Calculated properties

compound  symmetry  method  remark  result
Mo2Ti2CN3  #156  optB88-vdW  doubtful  net magnetic moment μ 0.12 μB/atom
ZrV3Si2Ge2  Pm  revPBE  -  calculated VBM–CBM gap 0.00 eV